Calculated properties

At the r2SCAN meta-GGA level, SrHg2As2 in P-3m1 shows an E_f of -0.51 eV per atom.